First-principles data

- SnPb₃TeSSe₂, nanosheet: SCAN (remark: doubtful) ionization potential 4.4 eV
- MgGeN₂ (P3m1), (11-20) face, 6.4-Å-thick slab: PBEsol+D3 ionization potential 4.9 eV
- w-InN, (10-10) face, 12.3-Å-thick slab: DFT (r2SCAN) ionization potential 5.2 eV
- rock-salt NaCl, (110) face, 12.1-Å-thick slab: DFT (PBE) ionization potential 6.3 eV [experiment: NaCl (Fm-3m): ionisation energy 8.54 eV (photoelectric threshold)]